First-principles data

According to r2SCAN meta-GGA, P on Si's site with added H near the interface of nitrided SiO2 on the polar faces of 4H-SiC (0.7 Å into the 4H-SiC from interface 1 (4H-SiC Si face (0001), SiO2 nitrided)) (remark: one site in one model; shallow levels aren't counted) has a stable charge with the Fermi level at the VBM of 4H-SiC of 2 e and a stable charge with the Fermi level at the CBM of 4H-SiC of 0.00 e.